DFT results

Compound & Symmetry & Theory & Heat of formation [eV atom⁻¹] \\
\hline
Ga$_2$PBr & P$\bar{6}$m2, #187 & rev-vdW-DF2 & -0.27 \\
L12 NbZn$_3$ & Pm$\bar{3}$m, #221 & DFT (PBE) & -0.16 \\